Within r2SCAN, Sr₂CaZn (P4mm, No. 99) is found to have an e-ph resistivity at 300 K (I ∥ ab) of 30.29 μΩ-cm, a c-axis electron-phonon resistivity at 300 K of 21.31 μΩ-cm and an electron-phonon interaction constant lambda of 0.251. NbNiB (P-62m, No. 189) was studied in PBEsol (remark: doubtful), where its e-ph resistivity at 300 K (I ∥ ab) equals 107.7 μΩ-cm, its c-axis electron-phonon resistivity at 300 K equals 73.48 μΩ-cm, its electron-phonon interaction constant lambda equals 0.200 and its electron mean free path (EMFP) at 300 K equals 6.654 nm. V₂MoPd (P4/nmm, No. 129) (on the lattice of V2MoAu) was studied in r2SCAN, where its e-ph resistivity at 300 K (I ∥ ab) equals 21.30 μΩ-cm, its c-axis electron-phonon resistivity at 300 K equals 48.45 μΩ-cm, its electron-phonon interaction constant lambda equals 0.439 and its electron mean free path (EMFP) at 300 K equals 6.172 nm. Within r2SCAN, La₃O₂S (P-3m1, No. 164) is found to have an e-ph resistivity at 300 K (I ∥ ab) of 50.57 μΩ-cm, a c-axis electron-phonon resistivity at 300 K of 29.25 μΩ-cm, an electron-phonon interaction constant lambda of 0.592 and an electron mean free path (EMFP) at 300 K of 5.005 nm. ordered Sr₁.₅Ca₀.₅Li (P4/mmm, No. 123) was studied in r2SCAN, where its e-ph resistivity at 300 K (I ∥ ab) equals 14.63 μΩ-cm, its c-axis electron-phonon resistivity at 300 K equals 17.08 μΩ-cm, its electron-phonon interaction constant lambda equals 0.185 and its electron mean free path (EMFP) at 300 K equals 14.58 nm. Within r2SCAN, LaNi₃Cu₂ (P6/mmm, No. 191) is found to have an e-ph resistivity at 300 K (I ∥ ab) of 24.31 μΩ-cm, a c-axis electron-phonon resistivity at 300 K of 11.69 μΩ-cm, an electron-phonon interaction constant lambda of 0.218 and an electron mean free path (EMFP) at 300 K of 8.595 nm. LaIrGe (I4₁md, No. 109) was studied in PBEsol, where its e-ph resistivity at 300 K (I ∥ ab) equals 123.9 μΩ-cm, its c-axis electron-phonon resistivity at 300 K equals 102.6 μΩ-cm, its electron-phonon interaction constant lambda equals 0.804 and its electron mean free path (EMFP) at 300 K equals 3.310 nm. Within PBEsol, Ta₂RuAl₃ (R-3m, No. 166) (on the lattice of Hf2RuAl3) is found to have an e-ph resistivity at 300 K (I ∥ ab) of 75.92 μΩ-cm, a c-axis electron-phonon resistivity at 300 K of 103.9 μΩ-cm, an electron-phonon interaction constant lambda of 1.001 and an electron mean free path (EMFP) at 300 K of 1.849 nm. V4InGaC2 (P-6m2) was studied in r2SCAN, where its e-ph resistivity at 300 K (I ∥ ab) equals 22.39 μΩ-cm, its c-axis electron-phonon resistivity at 300 K equals 55.22 μΩ-cm, its electron-phonon interaction constant lambda equals 0.351 and its electron mean free path (EMFP) at 300 K equals 5.004 nm. CaPdAuZn (R3m, No. 160) (on the lattice of CaPdCuZn) was studied in r2SCAN, where its e-ph resistivity at 300 K (I ∥ ab) equals 9.625 μΩ-cm, its c-axis electron-phonon resistivity at 300 K equals 25.30 μΩ-cm, its electron-phonon interaction constant lambda equals 0.358 and its electron mean free path (EMFP) at 300 K equals 11.23 nm. Within r2SCAN, NiAu3 (I4/mmm) is found to have an e-ph resistivity at 300 K (I ∥ ab) of 3.667 μΩ-cm, a c-axis electron-phonon resistivity at 300 K of 2.972 μΩ-cm, an electron-phonon interaction constant lambda of 0.125 and an electron mean free path (EMFP) at 300 K of 29.46 nm. HfTaCSb (P6₃mc, No. 186) (on the lattice of HfZrCSb) was studied in r2SCAN, where its e-ph resistivity at 300 K (I ∥ ab) equals 30.95 μΩ-cm, its c-axis electron-phonon resistivity at 300 K equals 37.83 μΩ-cm, its electron-phonon interaction constant lambda equals 0.486 and its electron mean free path (EMFP) at 300 K equals 6.157 nm.